DFT results

crystal & symmetry & functional & formation energy from the elements [eV/atom] \\
\hline
cubic HgFe$_{2}$Se$_{4}$ & Fd$\bar{3}$m, no. 227 & r2SCAN+rVV10 & -0.2 \\